Simulation summary

* Co at the Σ19(331)[1-10] STGB in fcc Cu, one impurity atom per 1.11 nm²: PBEsol (remark: only its sign in r2SCAN was checked against measurements) Rice-Wang change in the work of separation per solute atom (negative if embrittling) (solute at its most stable site on either fracture surface) 0.02 eV
* Ni solute at the Σ9(114)[1-10] STGB in bcc Mo, one impurity atom per 0.84 nm²: PBEsol (remark: only its sign in r2SCAN was checked against measurements) Rice-Wang change in the work of separation per solute atom (negative if embrittling) (solute at its most stable site on either fracture surface) -0.03 eV